Computed values

Compound  System  Functional  Remark  Local s spin magnetization inside the PAW sphere [electrons]  Spin-up minus spin-down p occupancy of the atom's PAW sphere [electrons]
amorphous InGaZnO4  O atom (neighbours Ga at 1.84 Å (which has 3 O), Ga at 1.86 Å (4 O), In at 2.18 Å (6 O); 2.9 Å from the defect) at an O vacancy (charge +1; the missing O was bonded to 1 In, 1 Ga and 2 Zn; nearest metals Ga at 1.9 Å, Zn at 2.3 Å, In at 2.4 Å, Zn at 2.4 Å and In at 3.6 Å)  HSE06 on r²SCAN geometries  a learned potential made the glass; it may ionize in a larger cell; this form is never the stable one in HSE06  0.006  0.051